DFT results

NiSi2 (Fm-3m), interstitial Au; optB86b-vdW on r2SCAN geometries (remark: not checked against measurements; it pushes an atom of Si off its site); heat of solution of Au from bulk gold: 3.27 eV